Computed values

Within r2SCAN+rVV10, an upper bound, LaAsTe (space group Pnma, orthorhombic) is found to have a depth of the polar well of 0.0 meV per atom and a barrier to reversing the polarisation of 0.0 meV per atom. monoclinic terbium oxide hydroxide was studied in r2SCAN+rVV10, where its depth of the polar well equals 0.0 meV per atom and its barrier to reversing the polarisation equals 0.0 meV per atom. zinc dihydroxide (space group P21, monoclinic) was studied in rev-vdW-DF2, where its depth of the polar well equals 56.4 meV per atom and its barrier to reversing the polarisation equals 56.4 meV per atom. Within DFT-r2SCAN, WO3 (space group Amm2) is found to have a depth of the polar well of 28.3 meV per atom and a barrier to reversing the polarisation of 28.3 meV per atom. Within r2SCAN+rVV10, NbI4Br (space group Pmmn, orthorhombic) is found to have a depth of the polar well of 0.0 meV per atom and a barrier to reversing the polarisation of 0.0 meV per atom. Within r2SCAN, an upper bound, VTaNa2O6 (space group R3, rhombohedral) is found to have a depth of the polar well of 23.6 meV per atom and a barrier to reversing the polarisation of 23.6 meV per atom. SnGe2Te3 (space group P3m1, trigonal) was studied in rev-vdW-DF2, where its depth of the polar well equals 5.9 meV per atom and its barrier to reversing the polarisation equals 5.9 meV per atom. K2C2O4·H2O (space group C2/c, monoclinic) was studied in r2SCAN+rVV10, an upper bound, where its depth of the polar well equals 0.0 meV per atom and its barrier to reversing the polarisation equals 0.0 meV per atom. Ag2MnHfS4 (space group Pm) was studied in r2SCAN+rVV10, where its depth of the polar well equals -1.8 meV per atom. Within r2SCAN+rVV10, an upper bound, NbLi2NaSe4 (space group P-1, triclinic) is found to have a depth of the polar well of 0.0 meV per atom and a barrier to reversing the polarisation of 0.0 meV per atom. Hg2IF3 (space group Cm, monoclinic) was studied in r2SCAN+D4, where its depth of the polar well equals 15.6 meV per atom. Nb2Te6I (space group P21/c, monoclinic) was studied in r2SCAN+rVV10, an upper bound, where its depth of the polar well equals 0.0 meV per atom and its barrier to reversing the polarisation equals 0.0 meV per atom. Within r2SCAN+rVV10, GaO(OH) (space group R3m) is found to have a depth of the polar well of 12.0 meV per atom and a barrier to reversing the polarisation of 12.0 meV per atom. Within r2SCAN+rVV10, TmAgGe2S4 (space group Cm, monoclinic) is found to have a depth of the polar well of 22.5 meV per atom and a barrier to reversing the polarisation of 22.5 meV per atom. antimony sesquioxide (space group Cc, monoclinic) was studied in r2SCAN+rVV10, an upper bound, where its depth of the polar well equals -4.0 meV per atom and its barrier to reversing the polarisation equals 58.6 meV per atom. indium oxide hydroxide (space group Pmn21, orthorhombic) was studied in r2SCAN+rVV10, where its depth of the polar well equals 14.2 meV per atom and its barrier to reversing the polarisation equals 14.2 meV per atom. calcium bromide chloride (space group Pmn21, orthorhombic) was studied in r2SCAN+rVV10, an upper bound, where its depth of the polar well equals 37.3 meV per atom and its barrier to reversing the polarisation equals 37.3 meV per atom. Within r2SCAN+rVV10, magnesium hydroxide fluoride (space group Pnma, orthorhombic) is found to have a depth of the polar well of 0.0 meV per atom and a barrier to reversing the polarisation of 0.0 meV per atom. ferroelectric tin hexathiohypodiphosphate was studied in r2SCAN+rVV10, an upper bound, where its depth of the polar well equals 3.5 meV per atom and its barrier to reversing the polarisation equals 7.1 meV per atom. Within r2SCAN+U, an upper bound, Fe3Ni2Bi7O18 (space group P3, trigonal) is found to have a depth of the polar well of 33.6 meV per atom and a barrier to reversing the polarisation of 50.1 meV per atom. Within r2SCAN+rVV10, Hg2PbBr3Cl3 (space group R3, rhombohedral) is found to have a depth of the polar well of 45.2 meV per atom and a barrier to reversing the polarisation of 45.2 meV per atom. Within DFT-r2SCAN, tetragonal zircon BiVO4 (space group I41/amd) is found to have a depth of the polar well of 0.0 meV per atom and a barrier to reversing the polarisation of 0.0 meV per atom. Fe2ZnGeO6 (space group R3, rhombohedral) was studied in r2SCAN+U, where its depth of the polar well equals 84.4 meV per atom and its barrier to reversing the polarisation equals 143.3 meV per atom. Within r2SCAN+rVV10, an upper bound, TlSbSe2 (space group P21/m, monoclinic) is found to have a depth of the polar well of 0.0 meV per atom and a barrier to reversing the polarisation of 0.0 meV per atom.